compound	symmetry	system	functional	remark	result
interstitial O near the interface of SiO2 on 4H-SiC(11-20)	-	3.5 Å into the amorphous SiO2 from interface 1, bonded to 1 O + 1 Si at charge +1, bonded to 2 Si at charge -2	HSE	one site in one model; a metastable level; the defect moves or rebonds away from this site; not converged with the cell's size; its depth differs with its charge; this method missed its lab check; includes rebonding	ΔQ = (Σ mi ΔR_i²)^½ between charge states -1 and -2 9.7 amu^½ Å
hafnium zirconate	Pc, monoclinic	pair made of the oxygen vacancy and a silicon-on-hafnium substitution, at an O site coordinated by 2 Hf and 1 Zr (mean distance 2.11 Å), magnetic moment 1 μB in charge state -1 and 0 μB in charge state -2	HISS	it has rearranged away from the named sites	ΔQ in the one-dimensional configuration coordinate diagram (-1/-2) 3.79 amu^½ Å; maximum atomic displacement between charge states -1 and -2 0.43 angstrom
beta-Si3N4	P63/m	C on Si's site next to Ti on Si's site, net spin 0 μB at charge 0 and 1 μB at charge -1, in a metastable form at charge -1	HSE	-	ΔQ in the one-dimensional configuration coordinate diagram (0/-1) 1.13 amu^½ Å; maximum atomic displacement between charge states 0 and -1 0.11 angstrom
diamond-cubic Ge	Fd-3m	Bi on Ge's site next to S on Ge's site, net spin 0 μB at charge +1 and 1 μB at charge 0	DD-r2SCAN	it has rearranged away from the named sites; one charge is never the lowest (negative U)	ΔQ in the one-dimensional configuration coordinate diagram (+1/0) 3.69 amu^½ Å; maximum atomic displacement between charge states +1 and 0 0.24 angstrom
wurtzite gallium mononitride	-	pair made of a scandium-on-gallium substitution and a fluorine-on-nitrogen substitution, total spin moment of 0 μB in the +2 charge state and 1 μB in the +1 charge state	HISS	one charge is never the lowest (negative U)	ΔQ in the one-dimensional configuration coordinate diagram (+2/+1) 3.96 amu^½ Å; maximum atomic displacement between charge states +2 and +1 0.73 angstrom
calcium difluoride	Fm-3m, cubic	fluorine vacancy, total spin moment of 0 μB in the +1 charge state and 1 μB in the 0 charge state	r²SCAN	-	ΔQ in the one-dimensional configuration coordinate diagram (+1/0) 3.54 amu^½ Å; maximum atomic displacement between charge states +1 and 0 0.23 angstrom
zinc blende cadmium(II) telluride	F-43m, cubic	lead-on-cadmium substitution, total spin moment of 0 μB in the +2 charge state and 1 μB in the +1 charge state	DD-r2SCAN	-	ΔQ in the one-dimensional configuration coordinate diagram (+2/+1) 3.50 amu^½ Å; maximum atomic displacement between charge states +2 and +1 0.12 angstrom
β-gallium sesquioxide	-	rhodium-on-gallium substitution, on Ga bonded to 6 O at 2.00 Å on average, magnetization 1 μB per cell at charge +1 and 0 μB per cell at charge 0	HSE	-	ΔQ in the one-dimensional configuration coordinate diagram (+1/0) 1.17 amu^½ Å; maximum atomic displacement between charge states +1 and 0 0.07 angstrom
zinc blende gallium monoarsenide	F-43m, cubic	pair made of a hydrogen interstitial defect and the gallium vacancy, total spin moment of 1 μB in the -1 charge state and 0 μB in the -2 charge state	HISS	-	ΔQ in the one-dimensional configuration coordinate diagram (-1/-2) 3.93 amu^½ Å; maximum atomic displacement between charge states -1 and -2 0.32 angstrom
H interstitial near the m-ZrO2(001)/a-SiO2 interface	-	6.8 Å from interface 2 in a-SiO2, bonded to 1 O for q = +1 and to 1 Si for q = -1	HSE	one site in one model; a metastable level; its depth differs with its charge; this method missed its lab check; includes rebonding	ΔQ = (Σ mi ΔR_i²)^½ between charge states +1 and 0 3.5 amu^½ Å
m-hafnium(IV) oxide	-	pair made of a hydrogen interstitial defect and a silicon-on-hafnium substitution, total spin moment of 1 μB in the 0 charge state and 0 μB in the -1 charge state	HISS	one charge is never the lowest (negative U)	ΔQ in the one-dimensional configuration coordinate diagram (0/-1) 2.74 amu^½ Å; maximum atomic displacement between charge states 0 and -1 1.02 angstrom
zinc blende ZnS	F-43m, cubic	phosphorus-on-sulfur substitution, total spin moment of 0 μB in the +1 charge state and 1 μB in the 0 charge state	HSE	-	ΔQ in the one-dimensional configuration coordinate diagram (+1/0) 10.20 amu^½ Å; maximum atomic displacement between charge states +1 and 0 0.84 angstrom